With SevenNet-l3i5 (machine-learned potential), we obtain for Fe2Pd5Pt [I4/mmm, No. 139] a transverse speed of sound in a polycrystal of 2.529 km/s and an elastic Debye temperature of 343.6 K.

Calculations on Nb10CoIr [C2/m] with PBEsol yield a transverse speed of sound in a polycrystal of 2.585 km/s and an elastic Debye temperature of 339.8 K.

With PBEsol, we obtain for Co5In [P-62m, No. 189] a transverse speed of sound in a polycrystal of 2.729 km/s and an elastic Debye temperature of 399.4 K.

Calculations on PbNb2O6 [C2/m] with PBEsol yield a transverse speed of sound in a polycrystal of 2.677 km/s and an elastic Debye temperature of 363.7 K.

With PBEsol, we obtain for ZnCdAs2O7 [Cc] a transverse speed of sound in a polycrystal of 2.378 km/s and an elastic Debye temperature of 340.8 K.

Calculations on ordered Mg0.25Cd0.25Zn0.5Te [Amm2, No. 38] with PBEsol yield a transverse speed of sound in a polycrystal of 1.804 km/s and an elastic Debye temperature of 192.2 K.

Calculations on TiSiO4 [Pnc2, No. 30] with HSE06 yield a transverse speed of sound in a polycrystal of 5.470 km/s and an elastic Debye temperature of 881.1 K.

Calculations on SrCu2SiS3Se [P1, No. 1] with HSE06 yield a transverse speed of sound in a polycrystal of 2.170 km/s and an elastic Debye temperature of 258.9 K.

With LDA, we obtain for B2NP [P-4m2, No. 115] a transverse speed of sound in a polycrystal of 8.253 km/s and an elastic Debye temperature of 1326 K.

Calculations on ordered Mo0.5W0.5Rh3 [P-6m2, No. 187] with PET-OMAD-S (machine-learned potential) yield a transverse speed of sound in a polycrystal of 3.098 km/s and an elastic Debye temperature of 429.6 K.

With PBEsol, we obtain for NiNb [P2_1/m, No. 11] a transverse speed of sound in a polycrystal of 2.776 km/s and an elastic Debye temperature of 387.0 K.

Calculations on ordered Cd0.8Hg0.2S0.2Se0.2Te0.6 [Cm, No. 8] with PBEsol yield a transverse speed of sound in a polycrystal of 1.553 km/s and an elastic Debye temperature of 165.8 K.

With PBEsol, we obtain for BaLuAgSe3 [Cmcm, No. 63] a transverse speed of sound in a polycrystal of 1.944 km/s and an elastic Debye temperature of 219.4 K.

Calculations on ordered Zn0.5Cd0.25Hg0.25S0.75Se0.25 [Amm2, No. 38] with MACE-MPA-0 (machine-learned potential) yield a transverse speed of sound in a polycrystal of 1.997 km/s and an elastic Debye temperature of 230.7 K.

With PET-OMAD-S (machine-learned potential), we obtain for VCr3 [Fm-3m, No. 225] a transverse speed of sound in a polycrystal of 3.088 km/s and an elastic Debye temperature of 458.8 K.

Calculations on ordered Ta0.5Nb0.5CoSi0.5Ge0.5 [I-4, No. 82] with PBEsol yield a transverse speed of sound in a polycrystal of 3.492 km/s and an elastic Debye temperature of 472.2 K.

With SevenNet-0 (machine-learned potential), we obtain for Ir10NiPt [I4/mmm, No. 139] a transverse speed of sound in a polycrystal of 1.807 km/s and an elastic Debye temperature of 250.2 K.

Calculations on LaGaOSeS [P2_1/m, No. 11] with MACE-MPA-0 (machine-learned potential) yield a transverse speed of sound in a polycrystal of 2.160 km/s and an elastic Debye temperature of 267.1 K.

Calculations on Ti6PdPt [Pm-3, No. 200] with EAM (force field) yield a transverse speed of sound in a polycrystal of 1.933 km/s and an elastic Debye temperature of 251.8 K.

With MACE-MPA-0 (machine-learned potential), we obtain for Ag4AuSn [C2] a transverse speed of sound in a polycrystal of 1.323 km/s and an elastic Debye temperature of 166.9 K.

With PBEsol, we obtain for Be2ZnCdSe4 [Pm] a transverse speed of sound in a polycrystal of 2.514 km/s and an elastic Debye temperature of 304.6 K.

Calculations on Fe3CoSn8 [P422, No. 89] with PET-OMat-S (machine-learned potential) (remark: not the ground state) yield a transverse speed of sound in a polycrystal of 2.474 km/s and an elastic Debye temperature of 304.5 K.

With PBEsol, we obtain for ordered Mo1.5W0.5O3 [R3, No. 146] a transverse speed of sound in a polycrystal of 4.376 km/s and an elastic Debye temperature of 664.3 K.

With PBEsol, we obtain for Ga3Al3P5As [P3m1, No. 156] a transverse speed of sound in a polycrystal of 3.653 km/s and an elastic Debye temperature of 440.5 K.

With PBEsol, we obtain for AgCuNi2O4 [P-6m2, No. 187] a transverse speed of sound in a polycrystal of 2.386 km/s and an elastic Debye temperature of 365.6 K.

Calculations on In3Ga2Al2Sb7 [I-4m2, No. 119] with HISS yield a transverse speed of sound in a polycrystal of 2.453 km/s and an elastic Debye temperature of 258.2 K.

With PBEsol, we obtain for ordered InP0.5Sb0.5 [C2/m, No. 12] a transverse speed of sound in a polycrystal of 1.857 km/s and an elastic Debye temperature of 215.9 K.

With PBEsol, we obtain for CdHg2In3Sb3S3 [Cm] a transverse speed of sound in a polycrystal of 1.664 km/s and an elastic Debye temperature of 178.8 K.

With PBEsol, we obtain for Cs2Ag2TiSe4 [C222] a transverse speed of sound in a polycrystal of 1.648 km/s and an elastic Debye temperature of 176.9 K.

With PBEsol, we obtain for BAl4As4Sb [Imm2, No. 44] a transverse speed of sound in a polycrystal of 3.130 km/s and an elastic Debye temperature of 370.2 K.

With PBEsol, we obtain for RbN3 [R-3m, No. 166] (remark: doubtful: two programs disagree under PBEsol) a transverse speed of sound in a polycrystal of 1.330 km/s.

With PBEsol, we obtain for MgZn3Se2Te2 [Amm2] a transverse speed of sound in a polycrystal of 2.061 km/s and an elastic Debye temperature of 231.4 K.